Calculations on a Zn atom (bonded to 4 O at 1.95 to 2.08 Å) in low-density amorphous InGaZnO4 (5.24 g/cm³) (defect-free, melt-quenched sample 6) with r2SCAN with semicore states (remark: such values missed their lab check; a learned potential made the glass) yield a quadrupole coupling C_Q of ⁶⁷Zn of -19.2 MHz.